First-principles data

formula & symmetry & system & functional & remark & ballistic conductance relative to the clean film along the same crystal direction \\
\hline
TiSi$_2$ (titanium disilicide) & Fddd & freestanding 1.24-nm-thick (111)-oriented thin film, axes labelled so that a is shortest and c longest, 20-layer slab, both surfaces Si-terminated, cut plane 0.28 Å above the next Si layer, 4.4 Cl atoms/nm² in an ordered overlayer on the upper surface, T = 300 K, transport along [1$\bar{1}$0] & PBEsol on rescaled r2SCAN geometries & not checked against measurements; for the clean film: partly reconstructed from the ideal cut & 0.916 \\
TaAs (tantalum arsenide) & I4$_1$md & freestanding 1.17-nm-thick (001)-oriented thin film, 8 atomic layers thick, inequivalent surfaces, Ta-terminated top covered by an ordered hydrogen overlayer at 8.4 atoms nm⁻², T = 300 K, current ∥ the more conductive in-plane ⟨100⟩ axis & DFT-r2SCAN & not checked against measurements; for the clean film: a lower magnetic state may have been missed; for the clean film: magnetic here, unlike the bulk, perhaps spuriously & 1.64 \\
MoP (molybdenum phosphide) & P$\bar{6}$m2 & freestanding 1.13-nm-thick (11$\bar{2}$0)-oriented thin film, 7 atomic layers thick, top surface covered by an ordered fluorine overlayer at 5.6 atoms nm⁻², T = 300 K, current ∥ [0001] & PBEsol on rescaled r2SCAN geometries & not checked against measurements; functionals differ widely on its moments; for the clean film: very sensitive to the Fermi level & 1.29 \\
TaP (tantalum phosphide) & I4$_1$md & freestanding 1.14-nm-thick (001)-oriented thin film, 8 atomic layers thick, inequivalent surfaces, Ta-terminated top covered by an ordered nitrogen overlayer at 9 atoms nm⁻², T = 300 K, current ∥ the more conductive in-plane ⟨100⟩ axis & DFT-r2SCAN & not checked against measurements; for the clean film: magnetic here, unlike the bulk, perhaps spuriously; for the clean film: functionals differ widely on its moments & 1.20 \\